DFT results

TiSi₂(001) (C54, bare) vs. SiO₂ (amorphous, 4.1 OH/nm²), initial uptake of MoCl5 after the inhibitor aniline (100 Pa; a full layer wherever it stays), precursor supplied at 10 Pa by transition-state theory on optB88-vdW//r2SCAN+rVV10 (no better than guessing on published processes) (remark: r2SCAN+rVV10 missed its lab check on sticking probabilities; first steps on ideal surfaces, not a film's selectivity; one patch of a glass that a learned potential made; the limits are for a further step that takes 1 s or no time; the slab has a lower form; this approach missed its lab check on selectivity; uptake on SiO2 may be too low; uptake on TiSi2(001) is rough) => lower limit of log10 of the uptake rate on TiSi₂(001) over that on SiO₂ at 250 °C -21.5, lower limit of log10 of the uptake rate on TiSi₂(001) over that on SiO₂ at 400 °C -18.3, lower limit of log10 of the uptake rate on TiSi₂(001) over that on SiO₂ at 550 °C -17.4, upper limit of log10 of the uptake rate on TiSi₂(001) over that on SiO₂ at 250 °C -16.6, upper limit of log10 of the uptake rate on TiSi₂(001) over that on SiO₂ at 400 °C -13.5, upper limit of log10 of the uptake rate on TiSi₂(001) over that on SiO₂ at 550 °C -11.1